First-principles data

crystal & symmetry & case & method & result \\
\hline
YAlO$_{3}$ & R$\bar{3}$c, no. 167 & (11$\bar{2}$0)-oriented surface, 10.6 Å thick film & RPBE & calculated VBM–CBM gap 4.1 eV \\
CoNiSi$_{4}$ & P4/mmm, no. 123 & - & DFT (PBEsol) & atomic volume 13 Å^3/atom \\
awaruite (Ni$_{3}$Fe) & - & (111)-oriented surface, 8.2 Å thick film & DFT (PBEsol) & calculated VBM–CBM gap 0.0 eV \\
NiO$_{2}$ & I4/m, no. 87 & - & DFT (PBEsol) & unit-cell parameter a 9.414 Å; c lattice constant 2.815 Å; ρ 4.830 g cm⁻³; average nearest-neighbor distance 1.843 Å; min. internuclear distance 1.827 Å \\